DFT results

Within PET-OMat-S (machine-learned potential), a substitutional Pb impurity at the Bi site in BiCl6Li2Rb (space group R-3) (1-in-4 replacement) is found to have a substitution energy E_sub of 0.57 eV.